DFT results

PbSnSeTe (R3m), substitutional Sb on the Sn site (Sb_Sn), 1 in 7; PBE (remark: doubtful: the cells may differ in a second way, such as a distortion that only some of them made, so their differences needn't come from the stated change); computed widest gap near the Fermi level 0.299 eV
InAlN2 (R3m); HSE06; computed widest gap near the Fermi level 1.949 eV; computed gap between filled and empty levels 1.949 eV [observed: Al0.5In0.5N (alloy, wurtzite, P63mc): optical gap 2.56 eV (film, sputtered on sapphire, degenerate n-type 10^20-10^21 cm-3, Burstein-Moss shifted)]
Ge4Si (I-4m2), substitutional Mn on the Si site (Mn_Si), 1 in 6; HSE06 (remark: doubtful: the moment doesn't fit the electron count, so bands are partly filled on this k-mesh); computed widest gap near the Fermi level 0.234 eV; computed gap between filled and empty levels 0.000 eV; net spin moment of the cell 3.19 μB; largest spin moment on one atom 3.923 μB [observed: undoped Ge0.8Si0.2 (alloy, Fd-3m): band gap 0.86 eV (single crystal)]
Al3PAs2 (P3m1), under +1.2% of biaxial strain in the (0001) plane ({111} on the underlying cubic axes); HSEsol; computed widest gap near the Fermi level 2.015 eV; computed gap between filled and empty levels 2.015 eV
boron subarsenide (R-3m); PBE+D3(BJ); computed widest gap near the Fermi level 2.668 eV; computed gap between filled and empty levels 2.668 eV [observed: band gap 3.47 eV]
Cd2Mn3O8 (P6_3mc), substitutional N on the O site (N_O) (next to 3 Mn), 1 in 16; HSE06 (remark: doubtful); computed widest gap near the Fermi level 1.000 eV; computed gap between filled and empty levels 1.000 eV; net spin moment of the cell 17 μB; largest spin moment on one atom 3.045 μB
Pb2SnTiO6 (Pm); r²SCAN; computed widest gap near the Fermi level 2.340 eV; computed gap between filled and empty levels 2.340 eV
HfSi4C5 (I-4), neutral interstitial C (C_i), 40-atom cell; B3LYP; computed widest gap near the Fermi level 1.850 eV; computed gap between filled and empty levels 1.850 eV